Calculated properties

Hf2SnSSe5 in P3m1, Al_{Sn}, 1/4 substitution
functional: GGA-PBEsol
remark: doubtful: it includes the strain energy of another functional's geometry
energy of substitution: -0.8 eV

PdSe6Br2 in P-1, Cl_{Br}, 1/6 substitution
functional: r2SCAN+D3(BJ)
energy of substitution: -0.1 eV

Ba2LaPd4Sn3 in C222, Sr_{Ba}, 1/6 substitution
functional: HSE
energy of substitution: 0.0 eV

Cs2PtCl4 in P4/mmm, Ga substituting for Pt, 1 in 4
functional: r2SCAN+D3(BJ)-ATM
energy of substitution: -0.3 eV

Hf3Co2Cu3 in P31m, Ir_{Co}, 1/6 substitution
functional: r2SCAN+rVV10
energy of substitution: -0.9 eV

MgRhGa in P31m, Cd_{Mg}, 1/9 substitution
functional: PET-MAD-S 1.6 (machine-learned potential)
energy of substitution: 0.7 eV

monoclinic Lu2O3 in C2/m, S substituting for O (site 2 of 5), 1 in 18
functional: GGA-PBEsol
energy of substitution: 4.1 eV

Sc6GeS5 in C2/m, P_{S} (site 3 of 3), 1/20 substitution
functional: GGA-PBEsol
energy of substitution: 0.7 eV